[r²SCAN on HSE06 geometries] monoclinic hafnium(IV) oxide, Hf-site Y complexed with O-site F, charge +1, spin 1/2, on the O site with 3 Hf at a mean 2.08 Å, about C1 symmetry, nucleus: O with 3 Hf at 2.06 to 2.17 Å, 2.51 Å from the atom with the most spin (remark: in a test radical the isotropic part was over 25% off the all-electron value): isotropic ¹⁷O hyperfine coupling a = -37.2 MHz, axial ¹⁷O hyperfine coupling b (A∥ = a + 2b) = -32.9 MHz